Simulation summary

When substitutional magnesium on the gallium site in wurtzite GaN (defects of charge -1 at 1×10²⁰ cm⁻³, no scattering by free electrons or holes, mean over crystal directions) is calculated with HSE06 (partly with r2SCAN force constants) + T-matrix and Boltzmann transport (remark: the same calculation in r2SCAN missed its lab check on dopants that give free carriers; the defect's scattering is probably a little low), the phonon thermal conductivity at 300 K with mean free paths limited to 20 nm by boundary scattering is 18.5 W/m·K, the phonon thermal conductivity at 300 K with mean free paths limited to 100 nm by boundary scattering is 45.1 W/m·K and the phonon thermal conductivity at 300 K with mean free paths limited to 1000 nm by boundary scattering is 95.3 W/m·K. When the reaction CH3* + H* → CH4(g) (recombinative desorption) at two neighbouring atoms of a step's edge (Si-CH3 and Si-H) on bilayer-stepped 4H-SiC(000-1), otherwise H-saturated (surface cell area 2.62 nm²) is calculated with ωB97M-V//r2SCAN+rVV10 (remark: not checked against measurements; a state with two lone dangling bonds may have a lower, spin-polarized form; a structure isn't fully relaxed; its electronic state is in doubt), the reaction energy to the separated products is 3.28 eV, the pre-desorption reaction energy (to adsorbed products) is 3.10 eV and the ΔE_des of the gaseous product is 0.17 eV. When a pair of neutral H and Nb atoms in vacuum (lowest-energy electronic state found) is calculated with scalar-relativistic r2SCAN, the E_HOMO at R = 0.05 Å is -4.69 eV, the E_HOMO at R = 0.07 Å is -4.66 eV, the E_HOMO at R = 0.1 Å is -4.61 eV, the E_HOMO at R = 0.125 Å is -4.56 eV, the E_HOMO at R = 0.15 Å is -4.54 eV and the E_HOMO at R = 0.2 Å is -4.54 eV. When a silicon–vacancy defect pair (Si_Hf–V_O) in monoclinic ordered Hf₀.₅Zr₀.₅O₂ (Pc) (polar orthorhombic polymorph, (001) planes occupied alternately by hafnium and zirconium, defect of net charge +2 at the oxygen position 2.04 to 2.14 Å from 2 Hf and 2.17 Å from 1 Zr) is calculated with r²SCAN, the net Bader charge of one oxygen atom located 3.7 Å from the centre of the defect is -1.31 e, the mean Bader charge on 2 O atoms at 4.0 Å from the defect centre is -1.32 e and the net Bader charge of one oxygen atom located 4.9 Å from the centre of the defect is -1.31 e. When gaseous ReBr4 (name: rhenium tetrabromide) is calculated with ωB97X-D3(BJ), the charge on the Re atom from Hirshfeld population analysis (HPA) is 0.32 e, the q_Hirshfeld per Br atom is -0.08 e, the Hirshfeld ρs(Re) is 2.24 and the Hirshfeld Nα − Nβ for each Br atom is 0.19. When gaseous SiHCl2Br (name: bromodichlorosilane) is calculated with PBE0-D3(BJ)//ωB97X-D3(BJ), the vertical ionization energy is 10.92 eV and the adiabatic ionization energy is 10.60 eV. When an O atom (bonded to 3 In and 1 Ga; to 2 In and 1 Ga without the defect; 3.04 Å from the defect) at an O vacancy holding one H (charge +1; as H on metal; the missing O was bonded to 4 In; nearest metals In at 2.2 Å, In at 2.3 Å, In at 2.4 Å, In at 2.5 Å and In at 3.7 Å) in amorphous indium gallium oxide with an atomic In:Ga ratio of 1:1 is calculated with LAK on r2SCAN geometries (remark: such values missed their lab check; a learned potential made the glass), the C_Q(¹⁷O) is -2.89 MHz. We ran ωB97X-D3(BJ) on gaseous GeMe3(OH) (name: hydroxytrimethylgermane) and found that its widest angle at germanium between Ge–C and Ge–O bonds is 109 degrees. When a peroxide defect (q = +2) formed by hole self-trapping in amorphous In-Zn oxide with In:Zn = 1:1 (on atoms within a few Å of an O site at the top of the valence band, originally bonded to Zn at 1.95 Å, Zn at 1.97 Å, Zn at 2.16 Å, In at 2.17 Å, Fermi level at the conduction band minimum, against the perfect film) is calculated with HSE (remark: a learned potential made the glass; not checked against measurements, and a related check on crystals missed; one site in one model), the energy required to form the defect in charge state +2 is 1.82 eV. We ran PBEsol (partly with r2SCAN force constants) + T-matrix and Boltzmann transport on Zr on Zn's site in ZnInGaO4 (R3m) (ordered model, charge +2, no free-carrier scattering, averaged over directions) (remark: the same calculation in r2SCAN missed its lab check on dopants that give free carriers; the defect's scattering is probably a little low; the real, disordered material conducts heat much less well) and found that its defect density threshold for 10% suppression of κph at T = 300 K is 8.6e+19 per cm³. We ran rev-vdW-DF2 on an ordered monolayer of the thiol C11H24S (R-SH → RS* + ½ H2, R = undecyl) on clean tungsten (110) surface (3.54 molecules per square nanometre, with 1 in the computational cell) (remark: this kind of calculation missed its lab check; such tilts were far too large) and found that its angle between the chain axis and the surface normal is 51 degrees. When the gas-phase reaction Mn(triaz)2 → Mn(triaz) + triaz (triaz: 1,3-diisopropyltriazenido) is calculated with r2SCAN-D4//PBE0-D3(BJ) (remark: not checked against measurements), the bond dissociation enthalpy (BDE) at 298 K is 357.6 kJ mol⁻¹.